Simulation summary

Calculations on Zr₃GeSi (Cmmm) with LDA (remark: doubtful: it includes the strain energy of another functional's geometry) yield a formation energy of -0.92 eV per atom.

With r2SCAN, we obtain for a two-dimensional structure of ZrSe₂Br₂ (P-1) (1L) (remark: doubtful: it includes the strain energy of another functional's geometry) a formation energy of -1.37 eV per atom.

With PBEsol, we obtain for SrS₆ (C2/c) a formation energy of -0.54 eV per atom.

Calculations on Sc₂Ni₂Zn (Immm) with mBEEF (remark: doubtful: it includes the strain energy of another functional's geometry) yield a formation energy of -0.54 eV per atom.

Calculations on U2ReAl3 (P63/mmc) with SevenNet-0 (machine-learned potential) yield a formation energy of -0.26 eV per atom.

With LDA, we obtain for MgZnSe₂ (Cm) (remark: doubtful: it includes the strain energy of another functional's geometry) a formation energy of -0.93 eV per atom.

With GAM, we obtain for TaNb₃Ru₁₂ (Im-3m) a formation energy of -0.13 eV per atom.

Calculations on Ba₃Pd₂Ga₂ (Immm) with PET-OMAD-S (machine-learned potential) yield a formation energy of -0.52 eV per atom.

With HSE06, we obtain for AgCu₅Zn₄ (P4/mmm) (remark: doubtful: it includes the strain energy of another functional's geometry) a formation energy of -0.07 eV per atom.

Calculations on Ca5Se4Te (I4/m) with r2SCAN yield a formation energy of -2.23 eV per atom.

Calculations on Nb₂V₃Ru₃ (Cmmm) with MS-PBEl (remark: doubtful: it includes the strain energy of another functional's geometry) yield a formation energy of -0.30 eV per atom.

With PBEsol+D3, we obtain for Ag6P2TeS7 (Pm) (remark: doubtful: it includes the strain energy of another functional's geometry) a formation energy of -0.19 eV per atom.

With PET-OMat-S (machine-learned potential), we obtain for PtNiAl3 (P3m1) a formation energy of -0.79 eV per atom.

Calculations on CuPd4O8 (R3m) with PBEsol yield a formation energy of -0.34 eV per atom.

With PET-OMAD-S (machine-learned potential), we obtain for Ta₂NbP (Cmcm) a formation energy of -0.65 eV per atom.

Calculations on PdNi₂B (Cmcm) with AM05 (remark: doubtful: it includes the strain energy of another functional's geometry) yield a formation energy of -0.28 eV per atom.

With HSE06, we obtain for CdHg₃ZnTe₅ (Imm2) a formation energy of -0.40 eV per atom.

Calculations on Co₃NiSe₈ (C2/m) with LDA (remark: doubtful: it includes the strain energy of another functional's geometry) yield a formation energy of -0.27 eV per atom.

Calculations on AuAg₄Zn₄ (I4/mmm) with SCAN+rVV10 (remark: doubtful: it includes the strain energy of another functional's geometry) yield a formation energy of -0.07 eV per atom.

With r2SCAN, we obtain for CoNiAl (I4₁md) a formation energy of -0.32 eV per atom.

Calculations on SrAl₂S₂Se₂ (Cccm) with r2SCAN yield a formation energy of -1.59 eV per atom.

With HSE06, we obtain for tin monosulfide (SnS) (Cmc2₁) (remark: doubtful: it includes the strain energy of another functional's geometry) a formation energy of -0.44 eV per atom. Experiment gives SnS (Pnma) a formation enthalpy of -100 kJ/mol (298 K).

With r²SCAN+D4, we obtain for InGa4P2As3 (I-4m2) (remark: doubtful: it includes the strain energy of another functional's geometry) a formation energy of -0.43 eV per atom.

With MS-B86bl, we obtain for SnGe₃ (R-3) (remark: doubtful: it includes the strain energy of another functional's geometry) a formation energy of 0.14 eV per atom.

With PBEsol, we obtain for HfNi₆Si₆ (P6/mmm) a formation energy of -0.64 eV per atom.

Calculations on Si₂CSn (P2/m) with HSE06 (remark: doubtful: it includes the strain energy of another functional's geometry) yield a formation energy of 0.47 eV per atom.

With SCAN+rVV10, we obtain for Pd2P (Cmc21) (remark: doubtful: it includes the strain energy of another functional's geometry) a formation energy of -0.46 eV per atom.

Calculations on Ca₃AgIn₂ (P4/mmm) with r²SCAN+SOC (remark: doubtful: it includes the strain energy of another functional's geometry) yield a formation energy of -0.47 eV per atom.

Calculations on Ti₂WAl₉ (Fmmm) with r²SCAN+SOC (remark: doubtful: it includes the strain energy of another functional's geometry) yield a formation energy of -0.37 eV per atom.

Calculations on Ca₂Bi₃ (C2/m) with HSE06 (remark: doubtful: it includes the strain energy of another functional's geometry) yield a formation energy of -0.68 eV per atom.

With MACE-MPA-0 (machine-learned potential), we obtain for Si₂GeSb₃Te₉ (Cm) (remark: doubtful: it includes the strain energy of another functional's geometry) a formation energy of -0.06 eV per atom.

With SOGGA, we obtain for Sr₄MgZnSb₄ (Cm) a formation energy of -0.83 eV per atom.